Computed values

Task: estimate the Boltzmann equation in r²SCAN+rVV10 result for Tl3VSe4 (I-43m).
Answer: mean phonon Γ/ω at room temperature (r2SCAN BTE) 9.02 %

Q: What does Boltzmann equation in r²SCAN+rVV10 give for SnSb₂Te₃ (P-3m1, no. 164)?
A: The mean phonon Γ/ω at room temperature (r2SCAN BTE) is 2.54 %.

Task: estimate the Boltzmann equation in r²SCAN result for Cu₂BeSnTe₄ (I-42m, no. 121) (temperature: 300).
Answer: mean phonon Γ/ω at room temperature (r2SCAN BTE) 1.13 % and ratio of coherence conductivity κc to total lattice thermal conductivity κL at room temperature (BTE with the r2SCAN functional) 0.68 %

Task: estimate the Boltzmann equation in r²SCAN+rVV10 result for Sb₂Se₂S (R-3m, no. 166).
Answer: mean phonon Γ/ω at room temperature (r2SCAN BTE) 16.80 %